With PBE0-D3(BJ)//ωB97X-D3(BJ), we obtain for gaseous RhOF2 (name: difluorooxorhodium) (remark: not checked against measurements; the double hybrid and the other functionals disagree) an anion VDE of 3.87 eV.
Calculations on chromium substituting for hafnium (Cr(Hf)) in monoclinic hafnium oxide [P2_1/c] (charge -1, spin 3/2, about C1 symmetry, nucleus: Cr with 6 O at 1.92 to 2.23 Å, part of the defect and with the most spin) with PBEsol on HSE06 geometries (remark: not checked against measurements) yield a ⁵³Cr quadrupole coupling constant of 4.98 MHz.
Calculations on a parallel bilayer of MoSe2 on WSe2 sliding from AbA BcB to AbA CaC stacking (bottom-up stacking notation, uppercase anions, strained into a commensurate 1×1 cell) with LDA (remark: not checked against measurements) yield a lattice constant a of 3.248 Å, a change in the electrostatic potential rise from the vacuum below to the vacuum above of 136.3 mV, a 2D ferroelectric polarization (half the magnitude of the out-of-plane dipole change per area on switching) of 0.603 pC/m, a sliding barrier (out of AbA BcB stacking) of 20.34 meV per unit cell, a sliding barrier per area (out of AbA BcB stacking) of 2.226 meV/Å² and a sliding energy barrier from AbA CaC stacking of 18.60 meV per unit cell.
Calculations on Ag interstitial at the (111) coherent twin boundary in cubic silicon [Fd-3m] (charge state +1) with PBEsol on rescaled r2SCAN geometries (VASP) (remark: not checked against measurements) yield a segregation energy at the lowest-energy site in the fault (negative = bound) of -0.187 eV.
Calculations on an In atom (bonded to 5 O; to 4 O without the defect; 3.03 Å from the defect) at an O vacancy holding two H (charge +2; as one H on metal and a hydroxyl; the missing O was bonded to 2 In and 1 Ga; nearest metals Ga at 1.8 Å, In at 2.1 Å, In at 3.0 Å, Ga at 3.7 Å and Ga at 3.7 Å) in amorphous form of InGaZnO4 with HSE06 on r2SCAN geometries (remark: such values missed their lab check, which had only other elements; a learned potential made the glass) yield a C_Q(¹¹⁵In) of 287 MHz.
Calculations on cyclo[CH(SiI3)CHCHCHCH]_ads → Cp_ads + SiI3_ads on PtSi(011) (Si termination, b < a < c) with harmonic transition-state theory on r2SCAN+rVV10//rev-vdW-DF2 (remark: the same calculation in rev-vdW-DF2 missed its lab check on barriers) yield a log10 of the forward rate constant in s⁻¹ at 200 °C of -1.4, a log10 of the forward rate constant in s⁻¹ at 300 °C of 1.3, a log10 of the forward rate constant in s⁻¹ at 400 °C of 3.2 and a log10 of the reactive sticking coefficient at 300 °C of 0.0.
With transition-state theory on PBEsol with r2SCAN+rVV10's prefactor, we obtain for a homoepitaxial Mo adatom at a close-packed step of Mo(110), Sn solute atoms sitting in every other site of the step edge (remark: the same calculation in r2SCAN+rVV10 missed its lab check on barriers; the adatom is metastable, as it's lower once it enters or rearranges the surface; the added element's arrangement is assumed) an on-terrace surface-diffusion hopping rate per path at 25 °C of 170 s⁻¹, an on-terrace surface-diffusion hopping rate per path at 100 °C of 18000 s⁻¹, an on-terrace surface-diffusion hopping rate per path at 250 °C of 3.7e+06 s⁻¹ and an on-terrace surface-diffusion hopping rate per path at 400 °C of 7e+07 s⁻¹.
Calculations on the prereaction complex for HN(CH3)2(g) + Si(OCH3)(OSiH3)3(g) → Si(OH)(OSiH3)3(g) + N(CH3)3(g) (singlet; second reactant: a molecular model of a methoxy group; surface modeled: silica) with ωB97X-D3(BJ) yield a distance between the C and N atoms that become bonded in the reaction of 4.04 Å and a C–N Mayer BO (bond made in the reaction) of 0.00.
With r2SCAN+rVV10//rev-vdW-DF2, we obtain for IrCl3* + SiCl3* → IrCl2* + SiCl4* on the Si-terminated IrSi(011) surface (b < a < c) (remark: the same calculation in rev-vdW-DF2 missed its lab check; a bond is so stretched that an adsorbate may be little more than its pieces; the barrier may be far too high, as the path may not begin at the reactant's lowest pose; the path may not begin at the reactant's pose; further bonds break past the saddle) an activation energy relative to the separately adsorbed reactants of 1.74 eV.
With RPBE + transition-state theory with r2SCAN vibrations, we obtain for the Ru adatom on CsCl-structured RuAl(111) with Al termination (most stable termination, unreconstructed) (remark: the same calculation in r2SCAN missed its lab check on pure metals' adatoms; this ideal face wouldn't be stable in equilibrium; uses lower magnetic states in which it wasn't relaxed) a log10 D_defect (cm²/s) at 300 °C of -12.6, a log10 surface mass diffusivity δD [cm³/s], stoichiometric crystal, 100 °C of -30.6, a log10 surface mass diffusivity δD [cm³/s], stoichiometric crystal, 300 °C of -23.9 and a log10 surface mass diffusivity δD [cm³/s], stoichiometric crystal, 400 °C of -22.1.
Calculations on the gas-phase dissociative electron attachment e⁻ + nPr → C3H6 + H⁻ (parent molecule: propyl radical) with PBE0-D3(BJ)//ωB97X-D3(BJ) (remark: not checked against measurements) yield a 0 K thermochemical threshold energy of 0.91 eV.
Calculations on an oxygen vacancy (V(O)) in beta-gallium oxide [C2/m] (lowest formation energy configuration for each q) with DD-r2SCAN (remark: not checked against measurements) yield a P_min (q = 0), lowest principal value of the elastic dipole tensor Pij (P > 0 for expansion) of -10.6 eV, an intermediate eigenvalue of the elastic dipole tensor in charge state 0 (positive for lattice expansion) of -1.8 eV and a maximum eigenvalue of the elastic dipole tensor Pij for q = 0 (positive = expansive) of 0.7 eV.